formula	space group	case	theory	remark	result
Sr6Y2Al4O15	#5	T = 300 K	r2SCAN	-	frequency ω at which the normalized cumulative κL reaches 50% 59 cm^-1
La3CuAu2In3	P-62m	197Au Mössbauer spectrum	r2SCAN	-	Au Mössbauer ΔEQ 2.81 mm/s; zz component of the Au electric-field-gradient tensor in its principal axis system 26.5 ×10²¹ V/m²; asymmetry parameter of the electric field gradient at Au 0.00
FePd8Au2	#12	Au-197 Moessbauer spectrometry	r2SCAN	-	Au Mössbauer ΔEQ -0.12 mm/s; zz component of the Au electric-field-gradient tensor in its principal axis system -1.04 ×10²¹ V/m²; asymmetry parameter of the electric field gradient at Au 0.77
YPd3Au2	#65	Au-197 Moessbauer spectrometry	r2SCAN	-	Au Mössbauer ΔEQ -1.34 mm/s; zz component of the Au electric-field-gradient tensor in its principal axis system -12.4 ×10²¹ V/m²; asymmetry parameter of the electric field gradient at Au 0.27
Mn2Pd8Pt	#12	-	r2SCAN	-	zz component of the Pt electric-field-gradient tensor in its principal axis system -5.07 ×10²¹ V/m²; asymmetry parameter of the electric field gradient at Pt 0.28
tetragonal NbP(001)/monoclinic NbSb2(20-1)	-	-	r2SCAN+rVV10	the work of separation and contact potential missed their lab checks	W_sep 1.73 J/m2; contact potential difference -0.23 eV
Sr2YAg	#99	-	r2SCAN	-	first-neighbor distance r(Y–Ag) 3.05 angstrom; first-neighbor distance r(Sr–Ag) 3.49 angstrom; Sr–Sr nearest-neighbor distance 3.83 angstrom
film of Nb0.7Al0.3O2.2 on GaP	-	-	r2SCAN	a learned potential made the glass; this method failed its lab check	gate insulator density ρ_ins 3.624 g cm⁻³; optical dielectric constant of the insulator 3.648
Mg2Ir	#140	-	r2SCAN	-	zz component of the Ir electric-field-gradient tensor in its principal axis system -46.7 ×10²¹ V/m²; asymmetry parameter of the electric field gradient at Ir 0.00
VMn5Ga2	#139	-	r2SCAN+SOC	-	orbital moment of Ga for c-axis magnetisation -0.004 Bohr magnetons; m_orb(Ga) for M ∥ a -0.001 Bohr magnetons
Pb2B2O5	#1	substitutional Ge impurity at the B site, Wyckoff position 1a (0.2, 0.35, 0.01)	r2SCAN with HSE06 band edges	-	transition level (1+/1−) above Ev 3.08 eV; transition level (1+/1−) below Ec 0.68 eV
Y5Ir2Bi	#140	Ir-193 Moessbauer spectrometry	r2SCAN	-	Ir IS vs. Ir metal 2.29 mm/s; Ir Mössbauer ΔEQ 1.86 mm/s; zz component of the Ir electric-field-gradient tensor in its principal axis system 11.5 ×10²¹ V/m²; asymmetry parameter of the electric field gradient at Ir 0.54
ZnMn3O10	#1	-	r2SCAN+U+rVV10	-	elastic constant C13 5.0 GPa
VCrFeGa	#216	-	r2SCAN	-	mean atoms-in-molecules (AIM) charge on V 0.65 e; mean atoms-in-molecules (AIM) charge on Cr 0.18 e; mean atoms-in-molecules (AIM) charge on Fe -0.36 e; mean atoms-in-molecules (AIM) charge on Ga -0.48 e
β-calcium tetraborate	-	Ca interstitial, growth conditions giving the lowest defect formation energy	r2SCAN with HSE06 band edges	further charges may be stable	formation energy at the VBM for charge state +2 -0.85 eV
CsLiAmO3	#63	-	HSE06	-	calculated minimum direct band gap 1.84 eV